Simulation summary

| crystal | space group | system | measured | functional | remark | result |
|---|---|---|---|---|---|---|
| trigonal CsRbZn$_2$As$_2$ | P$\bar{3}$m1 | - | - | PET-OMat-S (machine-learned potential) | - | shear modulus (Hill average) 17.23 GPa; Young's modulus (Hill average) 42.60 GPa; elastic constant C11 71.64 GPa; elastic constant C12 19.00 GPa; elastic constant C13 9.10 GPa; elastic constant C33 38.66 GPa |
| CdAlAsSe | R3m | - | - | B3PW91 | - | calculated band gap 2.3 eV |
| Ta3ZrN4 | P-6m2 | on the lattice of Ta3NbN4 | - | r²SCAN | - | resistivity from phonons at 300 K (in the basal plane) 18.46 μΩ cm; resistivity from phonons at 300 K (along c) 107.2 μΩ cm; electron-phonon coupling constant λ 0.308; electrons' mean free path at 300 K 14.32 nm |
| triclinic Hf$_2$Te$_2$Se$_5$S$_3$ | P1 | - | - | SCAN | doubtful: it includes the strain energy of another functional's geometry | formation energy -0.8 eV/atom |
| tetragonal CsKMg$_2$Sb$_2$ | P4mm | - | - | GGA-PBEsol | - | volume 34 Å³/atom |
| monoclinic RbBe$_2$F$_5$ | C2 | - | - | r²SCAN | - | electron effective mass 0.58 m_e |
| CoNiAg | I4mm | - | - | r²SCAN | - | formation energy 0.3 eV/atom |
| monoclinic Cd$_2$PbO$_4$ | C2/m | - | Cd2PbO4 (amorphous): electron mass 0.3 m_e | GGA-PBEsol | - | electron effective mass 0.83 m_e |
| tetragonal Rb$_2$MnI$_4$ | I4/mmm | - | - | LMBJ | - | magnetic moment 0.0 μB/atom |
| orthorhombic AlBN$_2$ | Pmc2$_1$ | under 6 GPa pressure | - | r²SCAN | - | calculated smallest direct gap 5.365 eV |
| tetragonal NaLiCuPS$_4$ | I$\bar{4}$ | (001) plane strained biaxially by -1.6% | - | GGA-PBEsol | without LO-TO splitting | highest zone-center phonon 517 cm-1 |
| 1T-VSe2 | P-3m1 | - | - | r²SCAN | - | density of states within about 0.4 eV of the Fermi level 0.582 states/eV per atom; spin polarisation near the Fermi level 78.14 %; largest spin moment on one atom 1.294 μB |